Compound, Functional, Remark, "Reaction energy relative to isolated adsorbed species, without coadsorbate interactions [eV]"
"loss of one O atom from adsorbed CHCHO to the Ru(10-11) surface, leaving C2H2* and O*", RPBE//rev-vdW-DF2, not checked against measurements, -0.99